| Crystal | Symmetry | Method | Cohesive energy with SOC [eV atom⁻¹] |
|---|---|---|---|
| orthorhombic IrCuSiS$_{4}$ | Imma, No. 74 | r2SCAN meta-GGA | 4.46 |
| monoclinic PtLi$_{4}$SiO$_{6}$ | C2, No. 5 | r2SCAN meta-GGA | 4.85 |
| hexagonal PtY$_{8}$S$_{3}$ | P6$_{3}$mc, No. 186 | r2SCAN+rVV10 | 5.40 |
| monoclinic OsK$_{3}$Rb$_{2}$O$_{6}$ | C2/m, No. 12 | r2SCAN meta-GGA | 3.92 |
| orthorhombic WKO$_{2}$F$_{3}$ | Imma, No. 74 | r2SCAN meta-GGA | 5.16 |
| orthorhombic HfMgO$_{3}$ | Pnma, No. 62 | r2SCAN meta-GGA | 6.61 |
| cubic AlIrSc$_{4}$ | F$\bar{4}$3m, No. 216 | r2SCAN meta-GGA | 4.95 |
| triclinic OsRb$_{4}$N$_{3}$ | P$\bar{1}$, No. 2 | r2SCAN+rVV10 | 3.42 |
| La2ZnHfO6 | R-3 | r2SCAN meta-GGA | 6.54 |
| monoclinic HfNaKO$_{3}$ | C2/c, No. 15 | r2SCAN meta-GGA | 5.49 |
| rhombohedral IrRbS$_{2}$ | R3m, No. 160 | r2SCAN meta-GGA | 4.08 |
| orthorhombic Pt$_{2}$NiB | Pnma, No. 62 | r2SCAN meta-GGA | 5.46 |